Computed values

Calculations on the etch step (*O)3SiF + HF(g) → (*O)2SiF2 + *OH (HF breaking the Si-O back bond) on NH2-terminated α-cristobalite SiO2(101) at 4.9 NH2 nm⁻² (periodic slab with a lateral area of 1.63 nm²) with HSE06-D3(BJ)//r²SCAN+rVV10 with a ωB97M-V cluster correction (remark: r2SCAN+rVV10 missed its lab check on barriers; the surface is metastable, as it has a lower form) yield an activation barrier (from the adsorbed state) of 1.53 eV, a transition-state energy (relative to the separated reactants) of 0.90 eV and a reverse barrier of 0.72 eV.